InGaZnO<sub>4</sub> (amorphous), O atom (bonded to 4 Zn; 2.97 Å from the defect) at an O vacancy holding one H (charge +1; as H on metal; the missing O was bonded to 1 In, 1 Ga and 1 Zn; nearest metals Ga at 2.0 Å, Zn at 2.0 Å, In at 2.5 Å, Zn at 3.2 Å and In at 3.4 Å) | HSE06 on r2SCAN geometries (remark: such values missed their lab check; a learned potential made the glass) | C_Q (e²qQ/h) of ¹⁷O: 1.95 MHz
amorphous phase of In-Ga-Zn-O with 2:1:1 cation stoichiometry, O atom (bonded to 3 In and 1 Zn; 3.79 Å from the defect) at interstitial H (charge +1; as a hydroxyl; nearest metals In at 2.6 Å, In at 2.8 Å, In at 2.8 Å, In at 3.0 Å and Ga at 3.1 Å) | r2SCAN (remark: such values missed their lab check; a learned potential made the glass) | C_Q (e²qQ/h) of ¹⁷O: 1.68 MHz | EFG asymmetry parameter η: 0.72